ordered Hf0.5Zr0.5O2 in #2, interstitial Co atom (Co_i), ordered alloy; DFT-r2SCAN (remark: this charge state isn't settled); Bader charge of the Co atom in charge state +1: 0.80 e
CoCl2 surface with (10-14) orientation, top Co atom (originally bonded to 5 Cl) carrying 2 N2H4, A = 1.49 nm² per surface cell; r2SCAN+rVV10; atomic charge of Co from Bader analysis: 1.24 e; total net charge on the ligands (Bader): 0.28 e; outward displacement of the Co atom: 0.19 Å; shortest bond distance from the Co atom to the surface: 2.40 Å; remaining surface coordination of the Co atom, ligands excluded: 4